With LAK on r²SCAN geometries, we obtain for an In atom (bonded to 6 O at 2.02 to 2.37 Å) in a-InGaZnO₄ (cooling rate 270 K/ps) (non-defective cell, melt-quench realization 3) (remark: such values missed their lab check, which had only other elements; a learned potential made the glass) a quadrupole coupling C_Q of ¹¹⁵In of -229 MHz.